Calculated properties

CaCdPH [P63mc], -1% biaxial strain in the (0001) plane | r²SCAN | electron effective mass: 0.46 m0
monoclinic Ba₂BiTaO₆ | r²SCAN | electron effective mass: 0.50 m0
monoclinic ordered KAlS₁.₅Te₀.₅ [C2], at the lattice parameters of Ag₂Al₂S₃Te | MGGAC | electron effective mass: 0.53 m0
rhombohedral ordered Mg₀.₅Zn₀.₅Se [R3m], +2.4% biaxial strain in (101̄0), no Poisson relaxation | LDA | electron effective mass: 0.12 m0
Zn3SeTe2 [C222] | r²SCAN | electron effective mass: 0.09 m0
CsPbGeO3F [P-6m2] | GGA-PBEsol (remark: doubtful) | electron effective mass: 0.70 m0
C2H7NS [Cc] | r²SCAN+D3(BJ) | electron effective mass: 1.24 m0
hexagonal SrNiO3 [P63/mmc], +3% uniaxial strain along [1-100] | HISS (remark: doubtful) | electron effective mass: 1.34 m0
HgMn2GeO6 [R3] | GGA-PBEsol (remark: doubtful: the gap is so narrow that the bands may be inverted) | electron effective mass: 0.41 m0
LiZn2ScO4 [I-42m] | r²SCAN | electron effective mass: 0.41 m0
monoclinic Mg₃AsCl₃ [Pm] | GGA-PBEsol | electron effective mass: 0.30 m0
C2H4O2SSe [Pc] | MS-PBEl | electron effective mass: 1.18 m0
orthorhombic tridymite (SiO₂) [C222₁], +1.8% shear deformation between [001] and [100] | N12 | electron effective mass: 0.62 m0 [measured: SiO2 (amorphous): electron mass 0.5 m_e (film, tunnelling effective mass, thermally grown thin oxide, Fowler-Nordheim tunnelling)]
monoclinic ordered Cd₀.₆Zn₀.₄Te₀.₈Se₀.₂ [Cm], at a pressure of 1.5 GPa | vdW-DF | electron effective mass: 0.08 m0
orthorhombic Si₂CN₄ [Aea2], (010) in-plane biaxial strain of -3% | GFN1-xTB (tight binding) | electron effective mass: 1.60 m0
SnHgZn2S4 [I-42m] | HSE06 (remark: doubtful: two programs disagree under PBEsol) | electron effective mass: 0.83 m0
monoclinic Sn₂Nb₂O₇ [C2/m] | optB88-vdW (remark: doubtful) | electron effective mass: 1.25 m0
rhombohedral ZnSiN₂ [R3m] | r²SCAN | electron effective mass: 0.25 m0
cubic MgZrCoIn [F4̄3m], at the lattice parameters of MgZrIrIn | rev-vdW-DF2+SOC (remark: doubtful) | electron effective mass: 1.28 m0
CuFeBr2I2 [P1], +1% biaxial strain in the (010) plane | GGA-PBEsol | electron effective mass: 2.39 m0
chalcopyrite CuAlS₂ [I4̄2d], +4.5% shear deformation between [100] and [001] | GGA-PBEsol | electron effective mass: 0.20 m0 [measured: unstrained CuAlS2 (I-42d): electron mass 0.12 m_e (single crystal, exciton reflectivity analysis)]
rhombohedral In₃GaAl₃P₇ [R3m] | r²SCAN (remark: doubtful) | electron effective mass: 0.17 m0
monoclinic Cu₄CdSi₂S₇ [C2] | TASK | electron effective mass: 0.31 m0
rhombohedral CaFeAs₂O₆ [R3] | r²SCAN | electron effective mass: 1.89 m0
tetragonal AuAlSnSe₄ [I4̄] | r²SCAN | electron effective mass: 0.14 m0
rhombohedral CH₆BF₄N₃ [R3m], at a pressure of 4 GPa | PBEsol+D3(BJ) | electron effective mass: 2.01 m0
HfSnPt2S8 [C2/m] | GGA-PBEsol | electron effective mass: 0.35 m0
trigonal SrSbAsO₆ [P3̄1c] | r²SCAN | electron effective mass: 0.43 m0
PbGe3O8 [C2/m], on the lattice of SnGe3O8 | GGA-PBEsol | electron effective mass: 0.19 m0
tetragonal NaCuBi₂O₂S₂ [P4̄m2] | rev-vdW-DF2 (remark: doubtful: two programs disagree under rev-vdW-DF2) | electron effective mass: 0.27 m0
tetragonal GeS₂ [I4̄2d], +2% biaxial strain in (100), no Poisson relaxation | LDA | electron effective mass: 0.78 m0
rhombohedral In₂Ga₅P₆Sb [R3m] | r²SCAN (remark: doubtful: the gap is so narrow that the bands may be inverted) | electron effective mass: 0.11 m0